Calculated properties

Calculations on the reaction O-Sb(OEt)2* + H → O-Sb(OEt)(OCHMe)* + H2 (hydrogen abstraction by a radical; following O-H* + Sb(OEt)3 → O-Sb(OEt)2* + EtOH; the grafted Sb is bonded to one O of the surface) on α-cristobalite SiO2(101) surface with a single-silanol density of 4.9 nm⁻² (1.63 nm² cell) with HSE06-D3(BJ)//r²SCAN+rVV10 (remark: not checked against measurements) yield a binding energy before reaction (negative if bound) of 0.05 eV, an E(separated products) − E(separated reactants) of -0.31 eV, a reaction energy excluding product desorption (separated reactants to adsorbed products) of -0.38 eV and an energy of desorption of the gaseous product of 0.07 eV.